Computed values

- FeGa2S4 (space group I-42m, No. 121), temp. 600 K: r2SCAN meta-GGA lattice thermal conductivity along the a axis within a single 100 nm grain 4.7 W/mK, lattice thermal conductivity along the b axis within a single 100 nm grain 4.7 W/mK, intragranular κ_lat along the c axis (grain size 100 nm) 3.4 W/mK
- InIrO4 (space group P21/c, No. 14), temp. 300 K: r2SCAN meta-GGA lattice thermal conductivity along the a axis within a single 100 nm grain 8.7 W/mK, lattice thermal conductivity along the b axis within a single 100 nm grain 8.9 W/mK, intragranular κ_lat along the c axis (grain size 100 nm) 10 W/mK